First-principles data

SnInAuPd₃ (space group P3m1, trigonal) | N12 | density of electronic states g(E) within roughly 0.2 eV on either side of the Fermi level: 0.411 states/eV per atom
MgCdSeTe (space group I212121) | r2SCAN | lattice constant a: 6.272 Å | unit-cell edge length b: 6.277 Å | c-axis lattice parameter: 12.52 Å | volumetric mass density: 4.625 g/cc | ⟨d_NN⟩: 2.663 Å
HfZnNiAl (space group P63mc) | HSE06 | volume per atom: 15.3 Å^3/atom
KRbNaInF6 (space group F-43m) | G0W0+BSE | electron–hole binding energy of the lowest direct excitonic state: 2.160 eV | energy of the first bright exciton: 7.874 eV | BSE refractive index at 589 nm: 1.437
Nb₃Te₂ (space group I4/mmm, tetragonal), (001) in-plane biaxial strain of -1% | r²SCAN+D3(BJ) | volume per atom: 22.0 Å^3/atom
CuP (space group Cmcm, orthorhombic) | mBEEF (remark: doubtful) | density of electronic states g(E) within roughly 0.2 eV on either side of the Fermi level: 0.374 states/eV per atom | mean Fermi velocity ⟨v_F⟩: 7.015 10⁵ m/s
SnCdAgNaS₄ (space group I4̄, tetragonal), at the lattice parameters of NaAgZnSnS₄ | r2SCAN | ⟨d_NN⟩: 2.444 Å | average nearest-neighbor distance at the 4-coordinate Cd site: 2.499 Å
Sn2PtSe6 (space group P-31m), +1.5% biaxial strain in the (0001) plane | rev-vdW-DF2 (remark: without LO-TO splitting) | maximum zone-center phonon frequency (no LO-TO splitting): 221 cm-1
Li2AgSbS4 (space group I-42m) | MACE-MPA-0 (machine-learned potential) | polycrystalline shear modulus in the Voigt-Reuss-Hill approximation: 13.29 GPa | isotropic Young's modulus in the Voigt–Reuss–Hill (VRH) scheme: 35.02 GPa | elastic tensor component C11: 44.50 GPa | elastic tensor component C12: 30.23 GPa | elastic tensor component C13: 26.67 GPa | elastic tensor component C33: 36.25 GPa
GaNaSe₂S (space group Cm, monoclinic) | rSCAN | volume per atom: 23.7 Å^3/atom
CuPtLa₂ (space group Amm2, orthorhombic) | mBEEF | volume per atom: 24.7 Å^3/atom
LaSc2Zn (space group P4/mmm) | optB88-vdW (remark: doubtful: it includes the strain energy of another functional's geometry) | E_f: -0.14 eV/atom
Ni₆HfGe (space group P6̄m2, hexagonal) | HSE12 | calculated E_g: 0.00 eV
Al₂Ga₂N₃P (space group P3m1, trigonal) | SevenNet-l3i5 (machine-learned potential) | lowest zone-center optical phonon frequency (negative if imaginary): 54.14 cm-1
BeAg2SnTeSe3 (space group P1) | MACE-MPA-0 (machine-learned potential) | volume per atom: 26.4 Å^3/atom
InRbO₂ (space group R3m, rhombohedral) | PBEsol | calculated E_g: 2.18 eV